Computed values

At the r²SCAN level, Cu2 Se2 Si1 Te2 Zn1 (C2) shows a highest phonon frequency of 388 cm-1, a highest longitudinal phonon frequency at gamma of 388 cm-1, a mean phonon frequency of 158 cm-1, a Debye temperature of the mean phonon frequency of 303 K, a widest phonon gap of 137 cm-1 and a zero point energy of 29.4 meV/atom.
At the r²SCAN level, B6 Ba2 Mg1 O12 (R3̄) shows a highest phonon frequency of 1551 cm-1, a mean phonon frequency of 583 cm-1, a Debye temperature of the mean phonon frequency of 1119 K, a widest phonon gap of 178 cm-1, a zero point energy of 108.5 meV/atom and an isochoric specific heat at 298 K of 0.559 J/(g K).
At the r²SCAN level, PtGaTaO6 (P42nm) shows a highest phonon frequency of 834 cm-1, a mean phonon frequency of 392 cm-1, a Debye temperature of the mean phonon frequency of 753 K, a widest phonon gap of 35 cm-1, a zero point energy of 73.0 meV/atom and an isochoric specific heat at 298 K of 0.303 J/(g K).
At the r2SCAN+rVV10 level, Al1 P1 Se4 (P4̄2c) shows a highest phonon frequency of 480 cm-1, a mean phonon frequency of 205 cm-1, a Debye temperature of the mean phonon frequency of 393 K, a widest phonon gap of 67 cm-1, a zero point energy of 38.1 meV/atom and an isochoric specific heat at 298 K of 0.358 J/(g K).
According to r²SCAN, SnGeO4 (Cmmm) has a highest phonon frequency of 821 cm-1, a highest longitudinal phonon frequency at gamma of 821 cm-1, a mean phonon frequency of 412 cm-1, a Debye temperature of the mean phonon frequency of 790 K, a widest phonon gap of 0 cm-1 and a zero point energy of 76.5 meV/atom.
According to r²SCAN, Cl1 Cs1 O3 U1 (P2₁/m) has a highest phonon frequency of 906 cm-1, a highest longitudinal phonon frequency at gamma of 906 cm-1, a mean phonon frequency of 253 cm-1, a Debye temperature of the mean phonon frequency of 485 K, a widest phonon gap of 164 cm-1 and a zero point energy of 47.0 meV/atom.
According to r²SCAN, ordered Ag₂Te₀.₅Se₂.₅ (I4/m) has a highest phonon frequency of 167 cm-1, a mean phonon frequency of 98 cm-1, a Debye temperature of the mean phonon frequency of 189 K, a widest phonon gap of 0 cm-1, a zero point energy of 18.3 meV/atom and an isochoric specific heat at 298 K of 0.256 J/(g K).
According to r²SCAN, Ni1 P4 Si3 (I4̄2m) has a highest phonon frequency of 521 cm-1, a highest longitudinal phonon frequency at gamma of 519 cm-1, a mean phonon frequency of 322 cm-1, a Debye temperature of the mean phonon frequency of 618 K, a widest phonon gap of 17 cm-1 and a zero point energy of 59.9 meV/atom.
According to r²SCAN, stannite Cu₂HgSnS₄ (remark: may be too low, without LO-TO splitting) has a highest phonon frequency of 351 cm-1.
At the r²SCAN level, ScAlO₃ perovskite (Pnma) shows a highest phonon frequency of 811 cm-1, a highest longitudinal phonon frequency at gamma of 811 cm-1, a mean phonon frequency of 435 cm-1, a Debye temperature of the mean phonon frequency of 835 K, a widest phonon gap of 0 cm-1 and a zero point energy of 80.9 meV/atom.
At the r²SCAN level, β-MgSO₄ shows a highest phonon frequency of 1312 cm-1, a highest longitudinal phonon frequency at gamma of 1312 cm-1, a mean phonon frequency of 522 cm-1, a Debye temperature of the mean phonon frequency of 1001 K, a widest phonon gap of 289 cm-1 and a zero point energy of 97.0 meV/atom.
At the r²SCAN level, Ca3La3(BO3)5 (P63mc) shows a highest phonon frequency of 1375 cm-1, a highest longitudinal phonon frequency at gamma of 1375 cm-1, a mean phonon frequency of 485 cm-1, a Debye temperature of the mean phonon frequency of 931 K, a widest phonon gap of 248 cm-1 and a zero point energy of 90.3 meV/atom.
At the r²SCAN level, manganese tin carbide (Mn₃SnC) (Pm3̄m) shows a highest phonon frequency of 565 cm-1, a mean phonon frequency of 241 cm-1, a Debye temperature of the mean phonon frequency of 461 K, a widest phonon gap of 83 cm-1, a zero point energy of 44.7 meV/atom and an isochoric specific heat at 298 K of 0.368 J/(g K).
At the r²SCAN level, As4 Hf2 Ni2 Rh2 Ti1 (Pm) shows a highest phonon frequency of 299 cm-1, a mean phonon frequency of 168 cm-1, a Debye temperature of the mean phonon frequency of 323 K, a widest phonon gap of 8 cm-1, a zero point energy of 31.3 meV/atom and an isochoric specific heat at 298 K of 0.251 J/(g K).
According to r²SCAN, strontium palladium oxide (Sr₂Pd₃O₈) (R3̄m) has a highest phonon frequency of 660 cm-1, a highest longitudinal phonon frequency at gamma of 658 cm-1, a mean phonon frequency of 363 cm-1, a Debye temperature of the mean phonon frequency of 696 K, a widest phonon gap of 13 cm-1 and a zero point energy of 67.5 meV/atom.
At the r2SCAN+rVV10 level, mercury gallium selenide (HgGa₂Se₂) (R3̄m) (remark: At 298 K the displacement of Hg is too large for harmonic theory to hold) shows a highest phonon frequency of 311 cm-1, a mean phonon frequency of 135 cm-1, a Debye temperature of the mean phonon frequency of 259 K, a widest phonon gap of 54 cm-1, a zero point energy of 25.1 meV/atom and an isochoric specific heat at 298 K of 0.238 J/(g K).
At the r2SCAN+rVV10 level, osmium chloride (OsCl₄) (Cmmm) shows a highest phonon frequency of 387 cm-1, a highest longitudinal phonon frequency at gamma of 386 cm-1, a mean phonon frequency of 201 cm-1, a Debye temperature of the mean phonon frequency of 386 K, a widest phonon gap of 60 cm-1 and a zero point energy of 37.4 meV/atom.
At the r²SCAN level, gallium aluminum chromium selenide (Ga₂AlCrSe₆) (C2/c) shows a highest phonon frequency of 322 cm-1, a highest longitudinal phonon frequency at gamma of 322 cm-1, a mean phonon frequency of 171 cm-1, a Debye temperature of the mean phonon frequency of 328 K, a widest phonon gap of 0 cm-1 and a zero point energy of 31.8 meV/atom.
At the r2SCAN+rVV10 level, CdAs2 (Pna21) shows a highest phonon frequency of 266 cm-1, a highest longitudinal phonon frequency at gamma of 266 cm-1, a mean phonon frequency of 149 cm-1, a Debye temperature of the mean phonon frequency of 286 K, a widest phonon gap of 18 cm-1 and a zero point energy of 27.7 meV/atom.
At the r2SCAN+U level, barium manganese iridium oxide (Ba₂MnIrO₆) (Fm3̄m) (remark: may be too low, without LO-TO splitting) shows a highest phonon frequency of 693 cm-1.
According to r2SCAN+U, lanthanum aluminum vanadium oxide (La₂AlVO₆) (P2₁/c) has a highest phonon frequency of 750 cm-1, a mean phonon frequency of 349 cm-1, a Debye temperature of the mean phonon frequency of 670 K, a widest phonon gap of 7 cm-1, a zero point energy of 64.9 meV/atom and an isochoric specific heat at 298 K of 0.427 J/(g K).
At the r²SCAN level, chalcopyrite BeSiN₂ shows a highest phonon frequency of 1101 cm-1, a highest longitudinal phonon frequency at gamma of 1101 cm-1, a mean phonon frequency of 635 cm-1, a Debye temperature of the mean phonon frequency of 1218 K, a widest phonon gap of 0 cm-1 and a zero point energy of 118.1 meV/atom.
According to r²SCAN, sodium cobalt selenide (Na₆CoSe₄) (P6₃mc) has a highest phonon frequency of 245 cm-1, a highest longitudinal phonon frequency at gamma of 245 cm-1, a mean phonon frequency of 139 cm-1, a Debye temperature of the mean phonon frequency of 267 K, a widest phonon gap of 0 cm-1 and a zero point energy of 25.8 meV/atom.
According to r2SCAN+rVV10, pyrite-type MnTe₂ (remark: may be too low, without LO-TO splitting) has a highest phonon frequency of 174 cm-1.
At the r²SCAN level, F4 H1 K1 O1 Te1 (P2₁) shows a highest phonon frequency of 3490 cm-1, a highest longitudinal phonon frequency at gamma of 3489 cm-1, a mean phonon frequency of 429 cm-1, a Debye temperature of the mean phonon frequency of 823 K, a widest phonon gap of 2300 cm-1 and a zero point energy of 79.8 meV/atom.
At the r2SCAN+U level, InCrF4 (C2/c) shows a highest phonon frequency of 621 cm-1, a highest longitudinal phonon frequency at gamma of 612 cm-1, a mean phonon frequency of 259 cm-1, a Debye temperature of the mean phonon frequency of 497 K, a widest phonon gap of 0 cm-1 and a zero point energy of 48.2 meV/atom.
According to r²SCAN, Ni3Sn-type LaAl₃ has a highest phonon frequency of 330 cm-1, a mean phonon frequency of 202 cm-1, a Debye temperature of the mean phonon frequency of 387 K, a widest phonon gap of 16 cm-1, a zero point energy of 37.5 meV/atom and an isochoric specific heat at 298 K of 0.416 J/(g K).
According to r²SCAN, rubidium palladium sulfide (Rb₂Pd₃S₄) (Fmmm) has a highest phonon frequency of 356 cm-1, a mean phonon frequency of 174 cm-1, a Debye temperature of the mean phonon frequency of 333 K, a widest phonon gap of 42 cm-1, a zero point energy of 32.3 meV/atom and an isochoric specific heat at 298 K of 0.336 J/(g K).
At the r²SCAN level, Suzuki phase Na₆CdCl₈ shows a highest phonon frequency of 253 cm-1, a highest longitudinal phonon frequency at gamma of 253 cm-1, a mean phonon frequency of 146 cm-1, a Debye temperature of the mean phonon frequency of 280 K, a widest phonon gap of 0 cm-1 and a zero point energy of 27.2 meV/atom.
At the r²SCAN level, scandium tin oxide (Sc₃SnO) (P4/mbm) shows a highest phonon frequency of 407 cm-1, a mean phonon frequency of 216 cm-1, a Debye temperature of the mean phonon frequency of 415 K, a widest phonon gap of 27 cm-1, a zero point energy of 40.2 meV/atom and an isochoric specific heat at 298 K of 0.417 J/(g K).
According to r²SCAN, spinel ZnGa₂O₄ has a highest phonon frequency of 709 cm-1, a mean phonon frequency of 372 cm-1, a Debye temperature of the mean phonon frequency of 714 K, a widest phonon gap of 16 cm-1, a zero point energy of 69.2 meV/atom and an isochoric specific heat at 298 K of 0.489 J/(g K).
At the r²SCAN level, europium holmium tantalum oxide (Eu₂HoTaO₆) (P2₁/c) shows a highest phonon frequency of 761 cm-1, a mean phonon frequency of 286 cm-1, a Debye temperature of the mean phonon frequency of 549 K, a widest phonon gap of 57 cm-1, a zero point energy of 53.3 meV/atom and an isochoric specific heat at 298 K of 0.277 J/(g K).